Task: estimate the DFT (r2SCAN) result for MoO8SnTe (P3m1, #156).
Answer: mean electron mass 0.51 electron masses

Task: estimate the optB88-vdW result for AgLiNb2O6 (silver lithium niobium oxide) (R3, #146) (on the lattice of NaLiNb2O6) (remark: doubtful).
Answer: mean electron mass 1.30 electron masses

Q: What does PBE+D3 give for InGaAl2O6 (indium gallium aluminum oxide) (Cm, #8) (-2% uniaxial strain along [100])?
A: The mean electron mass is 0.27 electron masses.

Task: estimate the DFT (LDA) result for InGaS2 (indium gallium sulfide) (P-3m1, #164) (on the lattice of InGaSe2) (remark: doubtful: the gap is so narrow that the bands may be inverted).
Answer: mean electron mass 0.12 electron masses

Q: What does DFT (LDA) give for Cl16Ga4Hg11P4 (C2/m, #12) (-1% uniaxial strain along [001])?
A: The mean electron mass is 0.49 electron masses.

Q: What does DFT (PBE) give for monoclinic Ge2In2O7 (+1.2% biaxial strain in the (010) plane)?
A: The mean electron mass is 0.22 electron masses.

Q: What does DFT (PBEsol) give for KLaS4Si (P2_1/m, #11) (-1.5% uniaxial strain along [100], other dimensions held)?
A: The mean electron mass is 1.38 electron masses.

Q: What does vdW-DF-cx give for Hf2O8SiZr (I-4m2, #119) (+1.5% biaxial strain in the (001) plane, other dimensions held)?
A: The mean electron mass is 0.59 electron masses.

Q: What does DFT (PBE) give for a nanosheet of HfZrSn4S12 (hafnium zirconium tin sulfide) (+2% uniaxial strain along a shortest lattice vector)?
A: The mean electron mass is 0.68 electron masses.

Q: What does DFT (PBEsol) give for MgO3Si (R32, #155)?
A: The mean electron mass is 0.38 electron masses.

Q: What does DFT (r2SCAN) give for BaCaSn2O6 (barium calcium tin oxide) (P4/mmm, #123)?
A: The mean electron mass is 0.22 electron masses.

Q: What does LAK give for SnSiO4 (P-6m2)?
A: The mean electron mass is 0.57 electron masses.

Q: What does rev-vdW-DF2 give for a nanosheet of GeSb4SnTe8 (+2% uniaxial strain along a shortest lattice vector)?
A: The mean electron mass is 0.11 electron masses.

Q: What does mBJ give for NbVO5 (niobium vanadium oxide) (Cm, #8) (remark: doubtful)?
A: The mean electron mass is 3.38 electron masses.

Q: What does GFN1-xTB (tight binding) give for Cu2HgCl4 (copper mercury chloride) (I-42m, #121) (remark: doubtful: it relaxed to a cell whose proportions differ from the given one's by over 8%)?
A: The mean electron mass is 0.39 electron masses.

Q: What does DFT (PBEsol) give for SrCaHf2O6 (P4/mmm)?
A: The mean electron mass is 0.48 electron masses.

Task: estimate the WC result for HfZr3O8 (hafnium zirconium oxide) (Amm2, #38) (at 10 GPa).
Answer: mean electron mass 0.77 electron masses

Task: estimate the DFT (PBEsol) result for Hf3N4O6Ti3 (Cm, #8) (+2.4% biaxial strain in the (001) plane, other dimensions held).
Answer: mean electron mass 1.19 electron masses

Q: What does r2SCAN+rVV10 give for SICl (R-3)?
A: The mean electron mass is 2.14 electron masses.

Task: estimate the rSCAN result for Li2GaAlO4 (lithium gallium aluminum oxide) (C2/m, #12).
Answer: mean electron mass 0.49 electron masses

Task: estimate the DFT (PBE) result for MgCd4S5 (magnesium cadmium sulfide) (I-4m2, #119).
Answer: mean electron mass 0.17 electron masses

Q: What does r2SCAN+rVV10 give for a sheet of Sn2GeMgO4?
A: The mean electron mass is 1.49 electron masses.

Task: estimate the DFT (LDA) result for thortveitite (O7Sc2Si2) (C2/m, #12) (+3% biaxial strain in the (001) plane).
Answer: mean electron mass 2.09 electron masses

Q: What does DFT (PBEsol) give for GaAlN2 (gallium aluminum nitride) (Pmc2_1, #26) (-3% uniaxial strain along [010], other dimensions held)?
A: The mean electron mass is 0.26 electron masses.

Task: estimate the PBEsol+D3(BJ) result for Cd4MgSe5 (I-4m2).
Answer: mean electron mass 0.09 electron masses

Q: What does DFT (LDA) give for SnBr4 (tin bromide) (P2_1/c, #14) (+0.75% shear strain between [010] and [001])?
A: The mean electron mass is 0.52 electron masses.

Task: estimate the LAK result for MgZn5Se3Te3 (P3m1) (+3.38% shear strain between [11-20] and [0001]) (remark: doubtful: the differences between the cells may be largely numerical noise or rounding).
Answer: mean electron mass 0.19 electron masses

Task: estimate the DFT (PBEsol) result for YScGaN3 (yttrium scandium gallium nitride) (Cm, #8).
Answer: mean electron mass 0.27 electron masses

Task: estimate the PW91 result for CuTaS3 (copper tantalum sulfide) (Pnma, #62).
Answer: mean electron mass 0.84 electron masses

Q: What does DFT (PBE) give for BN3Sc2 (P6_3mc, #186)?
A: The mean electron mass is 0.37 electron masses.

Task: estimate the DFT (PBE) result for a nanosheet of MoS2 (molybdenum sulfide) (+1.2% biaxial strain in its plane).
Answer: mean electron mass 0.42 electron masses

Task: estimate the DFT (PBE) result for Ag2AlBO6Zr (R3m, #160).
Answer: mean electron mass 0.36 electron masses